Crystal & Symmetry & Functional & Density of states within about 0.2 eV of the Fermi energy [states/eV per atom] \\
\hline
Mo2Nb3W2 & R-3m & GGA-PBEsol & 0.512 \\